formula; symmetry; method; result
RhSi2O(PO4)3; P321; r²SCAN; "rms displacement at 298 K (Rh, c) 0.073 Å; rms displacement at 298 K (Rh, perpendicular to c) 0.071 Å; rms displacement at 298 K (Si, c) 0.073 Å; rms displacement at 298 K (Si, perpendicular to c) 0.075 Å; rms displacement at 298 K (P, c) 0.081 Å; rms displacement at 298 K (P, perpendicular to c) 0.074 Å"
grossite CaAl4O7; -; r²SCAN; "rms displacement at 298 K (Ca, a) 0.080 Å; rms displacement at 298 K (Ca, b) 0.083 Å; rms displacement at 298 K (Ca, c) 0.076 Å; rms displacement at 298 K (Al, a) 0.070 Å; rms displacement at 298 K (Al, b) 0.068 Å; rms displacement at 298 K (Al, c) 0.066 Å"
Cs2Rb3KI6; C2/m; r²SCAN+rVV10; "rms displacement at 298 K (K, a) 0.201 Å; rms displacement at 298 K (K, b) 0.207 Å; rms displacement at 298 K (K, c) 0.209 Å; rms displacement at 298 K (I, a) 0.197 Å; rms displacement at 298 K (I, b) 0.197 Å; rms displacement at 298 K (I, c) 0.196 Å"
V3O7; C2/c, #15; r²SCAN+U; "rms displacement at 298 K (V, a) 0.077 Å; rms displacement at 298 K (V, b) 0.063 Å; rms displacement at 298 K (V, c) 0.069 Å; rms displacement at 298 K (O, a) 0.108 Å; rms displacement at 298 K (O, b) 0.097 Å; rms displacement at 298 K (O, c) 0.099 Å"
orthorhombic CaNbO3; -; r²SCAN; "rms displacement at 298 K (Ca, a) 0.086 Å; rms displacement at 298 K (Ca, b) 0.093 Å; rms displacement at 298 K (Ca, c) 0.091 Å; rms displacement at 298 K (Nb, a) 0.055 Å; rms displacement at 298 K (Nb, b) 0.052 Å; rms displacement at 298 K (Nb, c) 0.055 Å"
Ba3Sb2O; Pbam; r²SCAN+rVV10; "rms displacement at 298 K (O, a) 0.127 Å; rms displacement at 298 K (O, b) 0.134 Å; rms displacement at 298 K (O, c) 0.107 Å"
EuSnSbO6; P312, #149; r²SCAN; "rms displacement at 298 K (O, c) 0.086 Å; rms displacement at 298 K (O, perpendicular to c) 0.081 Å"
Co3Al3Si; R-3m; r²SCAN; "rms displacement at 298 K (Co, c) 0.062 Å; rms displacement at 298 K (Co, perpendicular to c) 0.063 Å; rms displacement at 298 K (Al, c) 0.065 Å; rms displacement at 298 K (Al, perpendicular to c) 0.077 Å; rms displacement at 298 K (Si, c) 0.097 Å; rms displacement at 298 K (Si, perpendicular to c) 0.063 Å"